## rs-SrO, stress-free, space group Fm-3m, pseudocubic axes a ≤ b ≤ c, single domain at 0 K and fixed strain
GGA-PBEsol results
remark: not checked against measurements
secant permittivity along c between ±1 MV/cm: 19.6
ΔPc at 1 MV/cm: 1.65 μC cm⁻²
dielectric energy density at an applied field of 1 MV/cm in the c direction: 0.82 J/cm³

## In₂O₃:Sb (Ia-3, [Sb] = 9.5×10²⁰ cm⁻³, 3.12% of In sites), ordered neutral dopants, site CN = 6 (O neighbors), undoped-host lattice (r2SCAN), site sym. -3, w/o SOC
r²SCAN results
remark: not checked against measurements; another form is close in energy, and other methods may prefer it
host-core-aligned shift of the valence band maximum (VBM) with doping: -0.062 eV
unfolded spectral weight of the valence band maximum: 93 %
antimony character of the valence band edge: 0.1 %
doping-induced conduction band edge shift (aligned at the host cores): -0.221 eV
remaining spectral weight at the bottom of the conduction band: 94 %
percentage contribution of antimony to the conduction band minimum (CBM): 4.5 %

## gas-phase reaction WF5(hmds) → WF5 + hmds, hmds: bis(trimethylsilyl)amido
a collision-limit estimate on CCSD(T)//PBE0-D3(BJ) results
remark: not checked against measurements
log10 k∞ (s⁻¹), upper bound, 200 °C: -17.9
log10 k∞ (s⁻¹), upper bound, 300 °C: -11.0
log10 k∞ (s⁻¹), upper bound, 400 °C: -6.1

## gas-phase reaction Zr(SiH3)Cl3 → ZrCl3 + SiH3
ωB97M-V//PBE0-D3(BJ) results
remark: not checked against measurements
bond dissociation enthalpy at 298 K: 227.5 kJ mol⁻¹
Gibbs free energy change of the reaction at 298 K and 1 bar: 182 kJ mol⁻¹
Gibbs free energy change of the reaction at 500 K and 1 bar: 150 kJ mol⁻¹
Gibbs free energy change of the reaction at 700 K and 1 bar: 118 kJ mol⁻¹